DFT results

- tetragonal strontium titanium trioxide, titanium-site tungsten, charge +1, spin 1/2, about C1 symmetry, nucleus: Ti with 6 O at 1.88 to 2.02 Å, 3.92 Å from the atom with the most spin: r2SCAN on HSE06 geometries (remark: not checked against measurements; some of the distortion may be the host's own) nuclear quadrupole coupling constant C_Q of ⁴⁷Ti -3.11 MHz
- extra cobalt atom in sp² amorphous BN, q = +2, ensemble mean over amorphous models, lowest-energy site in each: r2SCAN (remark: this method missed its lab check; the glass is a bond-switching model) nearest-neighbor distance of Co 1.92 angstrom
- the reaction MoH2Cp2* + O* → MoH2(Cp)* + cyclo[CH(O)CHCHCHCH]* on Mo(110) precovered with 6.8 O per nm², 1.75 nm² cell: r2SCAN+rVV10//rev-vdW-DF2 (remark: the same calculation in rev-vdW-DF2 missed its lab check on clean surfaces' barriers; an adsorbate's ring lies on the surface, and has nearly left its metal; the barrier may be far too high, as the path may not begin at the reactant's lowest pose; the barrier may be too low, as DFT didn't follow the whole path; DFT didn't follow the whole path) ΔE‡ from the separately adsorbed reactants 1.83 eV
- macedonite (lead(II) titanate), titanium-site tantalum, each chemical potential set to the energy per atom of the pure element: HSE06 (remark: a hybrid suits this metal reservoir poorly; not checked against measurements) formation energy ΔE_f with the Fermi level at the center of the bandgap 0.11 eV
- hydroxylated monoclinic HfO2(001) surface (7.6 bridging OH/nm²), O atom (bonded to H and C; donating an H bond to O) of intact adsorbed acetylacetone (enol), adsorbed at an areal density of 0.95/nm²: PBEsol ΔSCF on r2SCAN+rVV10 geometries (remark: its lab check passed, but had no case like this; at best metastable, as a reacted form is lower) BE(O 1s) relative to E_vac of the surface prior to adsorption (single-line experimental calibration) 537.98 eV, O 1s CLS relative to the substrate component 2.57 eV
- aqueous species Zn(C2H3O2)3(H2O)3⁻, octahedral, singlet, ligand bound by 3 carboxyl O; ligand, in any protonation state: acetate: B3LYP-D4/C-PCM with no outer waters highest harmonic frequency 3801 cm-1
- HI* → H* + I* on PF3-precovered Rh(111) (3.0 PF3/nm²), simulation cell of 1.01 nm² in the surface plane: r2SCAN+rVV10//rev-vdW-DF2 (remark: the same calculation in rev-vdW-DF2 missed its lab check on clean surfaces' barriers; any barrier to entering the layer is left out; the saddle is mainly another motion than the bond's breaking; the slab's lower magnetic state isn't used) apparent activation barrier, referenced to the gas-phase reactant -0.97 eV
- GaAs (gallium monoarsenide), vacancy–copper complex (Va(As)–Cu(Ga)), charge +1, atom: Cu with 3 As at 2.30 Å, part of the defect: PBEsol ΔSCF on r2SCAN geometries (remark: such values missed their lab check, which had only other elements; one k-point can split like atoms by about 0.3 eV) Cu 2p core-level binding energy shift relative to substitutional Cu on the Ga site in charge state -2 0.77 eV
- an extra Y atom in amorphous SiO2 with one OH group to six Si, charge +1, mean over cells: DD-PBE0 on r2SCAN geometries (remark: not checked against measurements; the glass is a bond-switching model; a lower path may be missing; a saddle is unconfirmed) migration energy barrier to a distance of 10 Å, referenced to the lowest site 4.31 eV
- CdTe (cadmium(II) telluride), cadmium-site antimony, μ_tot(q = +1) = 0 μB, μ_tot(q = 0) = 1 μB: DD-r2SCAN + one-dimensional multiphonon theory with HSE06 coupling (remark: one vibration describes it poorly; other routes probably dominate; such values missed their lab check badly, and real capture can be far faster) electron capture cross section by direct multiphonon emission at 300 K for the defect in charge state +1 7e-15 cm²
- MoBr adsorbed on Si-terminated hexagonal MoSi2(10-11): optB88-vdW//rev-vdW-DF2 (remark: the same calculation in rev-vdW-DF2 missed its lab check) formation energy relative to Mo(s), HBr(g) and H2(g) -1.21 eV
- product-side complex on the gas-phase ligand-exchange pathway from In(CH3)3 + SiF4 to In(CH3)2F + SiF3CH3, spin-zero state: PW6B95-D3(BJ)//ωB97X-D3(BJ) (remark: not checked against measurements) H − H(separated reactants) at 298 K -45.9 kJ mol⁻¹